* Bi8TeSe5 (P2/m): PET-OMAD-S+D3(BJ) (machine-learned potential) bulk modulus 46 GPa
* Mg3ZnSi4N8 (P1): MACE-MPA-0 (machine-learned potential) bulk modulus 170 GPa